DFT results

r²SCAN molecular dynamics predicts that one impact of a neutral 50 eV Ne atom on bare monoclinic HfO2(-111) (incident along the normal, on a line that passes 0.80 Å from O 1.2 Å below the top and 1.59 Å from Hf 1.2 Å below the top, slab at 0 K) (remark: not checked against measurements; one trajectory, not a mean) has a relaxed depth of the remaining Ne relative to the host's highest atom, positive below of 2.4 Å, a distance from the Ne that stays to the nearest O atom (after relaxing) of 2.35 Å, a number of unrestored bonds in the slab between the remaining atoms, after relaxing of 4 and a number of new bonds in the slab between the atoms that remain, after relaxing of 3.